Calculated properties

BaIrRhB2 (I-4m2), (100) surface, 5.8 Å film / PBEsol / electron work function: 3.90 eV
intermetallic Nb5Ir4Pd (P4/mmm), (110)-oriented surface, 6.0 Å film / r²SCAN / electron work function: 4.28 eV